crystal, symmetry, case, functional, remark, result
diamond-cubic germanium, Fd-3m, substitutional Zr impurity, HSE, -, "nearest-neighbour Zr–Ge distance, charge state 0 2.56 angstrom; off-centre displacement of the Zr atom at charge 0 1.13 angstrom"
otherwise H-covered Si(110), -, "reaction SiH2CH3* → SiH* + CH4(g) (elimination from an adsorbed fragment; the group's CH3 leaves with one of its own H atoms) at two bonded surface atoms (Si-SiH2CH3 and Si-H), 1.25 nm² cell", r2SCAN+rVV10, not checked against measurements, energy barrier measured from the start of the path 2.76 eV; backward barrier from the adsorbed products 0.94 eV
Cu monomer at a close-packed step on Ta(110), -, -, transition-state theory on PBEsol, the same calculation in r2SCAN+rVV10 missed its lab check on barriers, terrace site-to-site jump frequency per path at 25 °C 1.5e+06 s⁻¹; terrace site-to-site jump frequency per path at 100 °C 2.4e+07 s⁻¹; terrace site-to-site jump frequency per path at 250 °C 5.5e+08 s⁻¹; terrace site-to-site jump frequency per path at 400 °C 3.1e+09 s⁻¹
monoclinic IGZO (InGaZnO4), P2/m, "P substituting for O, with its cations ordered, on the O site with 2 Ga + 2 Zn neighbours at a mean 2.03 Å, net spin 0 μB at charge +1 and 1 μB at charge 0, in a metastable form at charge +1", DD-r2SCAN, "one charge is never the lowest (negative U); other motions may carry the capture; one vibration describes it poorly; from an extrapolated curve; such barriers missed their lab check, and real ones can be far lower", "activation barrier for capture of a hole at charge 0, Marcus model 0.03 eV"
reaction SiH3Cl* → SiH2Cl* + H* on Si-terminated CoSi2(111) precovered with 5.4 SiCl per nm², -, 1.12 nm² cell, rev-vdW-DF2, not checked against measurements, "reaction energy relative to isolated adsorbed species, without coadsorbate interactions -0.61 eV"
gas-phase formation of In(SiH3)Cl2 and HCl from InCl3 and SiH4 by silylation, -, -, PW6B95-D3(BJ)//ωB97X-D3(BJ), not checked against measurements, "enthalpy of activation at 298 K (singlet pathway, from separated reactants) 131.0 kJ/mol"
amorphous In-Ga-Zn-O (In:Ga:Zn = 1:3:6), -, "Ga atom (neighbours O at 1.84, 1.87 and 1.91 Å; H at 1.57 Å; nearest metal Ga at 2.98 Å; 1.57 Å from the defect) at interstitial H (charge -1; as H on metal; nearest metals Ga at 1.6 Å, In at 2.4 Å, Zn at 2.9 Å, Ga at 2.9 Å and Ga at 3.0 Å)", HSE06 ΔSCF on r2SCAN geometries, "not checked against measurements; a learned potential made the glass; usually not the lowest form at this charge; without the cell's charged background, about 0.2 eV higher per unit of positive charge", XPS chemical shift ΔE_b of the Ga 2p level relative to its mean in the defect-free film 0.18 eV
amorphous In-Ga-Zn-O (In:Ga:Zn = 1:3:2), -, "O atom (bonded to 1 In, 2 Ga and 1 Zn; to 2 Ga and 1 Zn without the defect; 3.89 Å from the defect) at an O vacancy (charge +2; the missing O was bonded to 3 Ga; nearest metals Ga at 2.3 Å, Ga at 2.6 Å, Ga at 2.8 Å, Ga at 2.8 Å and Zn at 2.9 Å)", r²SCAN, "not checked against measurements; a learned potential made the glass; without the cell's charged background, about 0.2 eV higher per unit of positive charge; with the core hole its sign may differ", "initial-state O 1s core-level binding energy shift relative to the O average in the defect-free film 0.50 eV; ΔE_B(O 1s, initial state) with respect to the same site in the defect-free cell 0.21 eV"
adsorbate-free β-Si3N4(0001), -, "Cl atom (bonded to Al, and to Si of the surface; one of 2 alike) of intact adsorbed AlCl3, coverage 0.67 per nm²", HSE06 ΔSCF on r2SCAN+rVV10 geometries, "its lab check passed, but had no case like this; the surface is metastable, as it has a lower form; at best metastable, as a reacted form is lower", Cl 2p3/2 XPS binding energy referred to the vacuum level of the surface before adsorption and calibrated to a single measured peak 206.39 eV
"IM2 (aqueous B–N cleavage by OH⁻, B(OH)2-NHSiH3 cluster model of SiBN)", -, "3 further explicit waters, etchant at 1 mol/L, associative path; at this point: adduct", ωB97M-V/SMD//B3LYP-D4, -, B-N Wiberg bond order (bond to the leaving group) 0.51; IAO net charge q(B) of the central atom 0.86 e; net atomic charge of the leaving N from IAO population analysis -0.89 e
amorphous In-Ga-Zn-O (In:Ga:Zn = 3:1:1), -, "O atom (bonded to 3 In; to 4 In without the defect; 3.21 Å from the defect) at an O vacancy holding two H (charge +2; as one H on metal and a hydroxyl; the missing O was bonded to 3 In and 1 Ga; nearest metals Ga at 1.7 Å, In at 2.3 Å, In at 2.6 Å, In at 2.9 Å and In at 3.3 Å)", LAK on r2SCAN geometries, such values missed their lab check; a learned potential made the glass, ¹⁷O quadrupole coupling C_Q (eQV_zz/h) -5.18 MHz
"one Sr atom on free-standing monolayer 1H-MoS2 with two S vacancies, one in each face and as close as they can be", -, "where it lands, in a periodic sheet of 79 atoms", HSE06+rVV10 on r2SCAN+rVV10 geometries, -, E_HOMO − E_vac (atom side) -4.81 eV; LUMO energy relative to the vacuum level on the atom's side -3.58 eV